DFT results

Hf-Nb compound HfNb2 (space group P-6m2)
functional: MACE-MPA-0 (machine-learned potential)
remark: without LO-TO splitting
highest optical phonon frequency at Γ: 141 cm⁻¹

potassium cadmium phosphide (KCdP) (space group P4/nmm)
functional: PET-OMat-S+D3(BJ) (machine-learned potential)
remark: without LO-TO splitting
highest optical phonon frequency at Γ: 258 cm⁻¹

ScZrRh2 (space group Fm-3m)
functional: GGA-PBEsol
remark: without LO-TO splitting
highest optical phonon frequency at Γ: 245 cm⁻¹

sodium thallium sulfide (NaTlS) (space group P4/nmm)
functional: vdW-DF2
remark: without LO-TO splitting
highest optical phonon frequency at Γ: 194 cm⁻¹

C2H6Zn (space group P21/c), at 1.5 GPa
functional: r2SCAN+D3(BJ)
remark: without LO-TO splitting
highest optical phonon frequency at Γ: 3129 cm⁻¹

indium yttrium telluride (InYTe2) (space group R3m), same cell size and shape as InBiTe2
functional: vdW-DF2
remark: without LO-TO splitting
highest optical phonon frequency at Γ: 148 cm⁻¹

C4SiTi2V (space group P3m1)
functional: GGA-PBEsol
remark: without LO-TO splitting
highest optical phonon frequency at Γ: 776 cm⁻¹

calcium mercury chloride (CaHgCl2) (space group R-3m), +1.12% shear, axes [0001] and [11-20]
functional: GGA-PBEsol
remark: without LO-TO splitting
highest optical phonon frequency at Γ: 268 cm⁻¹

rubidium sodium calcium fluoride (Rb2NaCaF6) (space group Fm-3m), under 6 GPa
functional: HSE06
remark: without LO-TO splitting
highest optical phonon frequency at Γ: 470 cm⁻¹

ZrPdP (space group P-62m)
functional: PET-OMat-S (machine-learned potential)
remark: without LO-TO splitting
highest optical phonon frequency at Γ: 321 cm⁻¹

beryllium magnesium sulfide (BeMg3S4) (space group I-42m)
functional: GGA-PBEsol
remark: without LO-TO splitting
highest optical phonon frequency at Γ: 504 cm⁻¹

Pd-Pt-Cu compound PdPt5Cu2 (space group I4/mmm)
functional: PET-OMat-S (machine-learned potential)
remark: without LO-TO splitting
highest optical phonon frequency at Γ: 228 cm⁻¹

Hg4S3Se3Zn2 (space group P3m1)
functional: GGA-PBEsol
remark: without LO-TO splitting
highest optical phonon frequency at Γ: 313 cm⁻¹

zinc vanadium oxide (Zn3V2O8) (space group P-1), under 15 GPa
functional: MACE-MPA-0 (machine-learned potential)
remark: without LO-TO splitting
highest optical phonon frequency at Γ: 853 cm⁻¹

Al3As3Ga4Sb4 (space group R3m), same cell size and shape as Ga4Al3P3Sb4
functional: GGA-PBEsol
remark: without LO-TO splitting
highest optical phonon frequency at Γ: 377 cm⁻¹

MgLa2Hg3 (space group P4/mmm)
functional: HSE06
remark: doubtful: it relaxed to a cell whose proportions differ from the given one's by over 8%; without LO-TO splitting
highest optical phonon frequency at Γ: 169 cm⁻¹

cesium potassium palladium germanide (CsKPdGe2) (space group P-6m2), biaxial ε∥ = -1%, (10-10) plane
functional: HSE06
remark: without LO-TO splitting
highest optical phonon frequency at Γ: 414 cm⁻¹

Sr-Ir-Zn compound SrIrZn2 (space group R3m), biaxial ε∥ = -3%, (0001) plane
functional: HSE06
remark: without LO-TO splitting
highest optical phonon frequency at Γ: 257 cm⁻¹

Au2AgCuIn2 (space group P-4m2)
functional: GGA-PBEsol
remark: without LO-TO splitting
highest optical phonon frequency at Γ: 166 cm⁻¹

BaCdAu2Zn (space group F222)
functional: HSE06
remark: without LO-TO splitting
highest optical phonon frequency at Γ: 123 cm⁻¹

Zr-Au-In compound ZrAuIn (space group F-43m)
functional: HSE06
remark: without LO-TO splitting
highest optical phonon frequency at Γ: 177 cm⁻¹

ordered SrMg0.5Zn0.5 (space group P4/mmm), +3.38% shear, axes [100] and [001]
functional: PBEsol+SOC
remark: without LO-TO splitting
highest optical phonon frequency at Γ: 172 cm⁻¹

CsNaH4N2 (space group Pm)
functional: PET-OMAD-S (machine-learned potential)
remark: without LO-TO splitting
highest optical phonon frequency at Γ: 3373 cm⁻¹

V-Co-Ir compound V3Co2Ir (space group C2/m)
functional: GGA-PBEsol
remark: without LO-TO splitting
highest optical phonon frequency at Γ: 279 cm⁻¹